First-principles data

Q: What does PBEsol ΔSCF on r2SCAN geometries give for a vacancy on the Ga sublattice (VGa) in InGaZnO$_4$ (space group P2/m, monoclinic) (Ga and Zn ordered in rows, charge -3, atom: O with 1 Ga at 1.80 Å and 2 Zn at 1.89 to 1.99 Å, 2.2 Å from the defect) (remark: such values missed their lab check)?
A: The O 1s binding energy shift with respect to the corresponding site in the pristine bulk is -1.98 eV and the O 1s XPS chemical shift vs. the mean of all oxygen sites in the defect-free crystal is -1.72 eV.

Task: estimate the HSE06-D3(BJ)//r2SCAN+rVV10 result for the etch step (*O)2Si(OH)2 + H2O(g) → (*O)Si(OH)3 + *OH (H2O breaking the Si-O back bond, with a neighbouring group of the surface as the proton's relay) on a-SiO$_2$ with 4.1 OH/nm² (initial d(Si–O) = 1.60, 1.63, 1.64, 1.64 Å at one Si site, 1.45 nm² supercell) (remark: not checked against measurements; one patch of a glass that a learned potential made; one site of one small amorphous model; the surface is metastable, as it has a lower form).
Answer: reactant adsorption energy before reaction (negative means binding) -0.65 eV, reaction energy relative to the separated reactants -0.14 eV and reaction energy from the separated reactants to the product, at the best site found -0.42 eV